Simulation summary

formula & symmetry & system & method & quadrupole coupling eQVzz/h of ²⁵Mg [MHz] & net spin on the atom (in its Voronoi cell) [electrons] \\
\hline
MgO & Fm-3m & Co on Mg's site, charge 0, spin 3/2, about D2h symmetry, nucleus: Mg with 6 O at 2.09 to 2.10 Å, 4.21 Å from the atom with the most spin, mean of 6 alike & r²SCAN on HSE06 geometries & -0.28 & 0.004 \\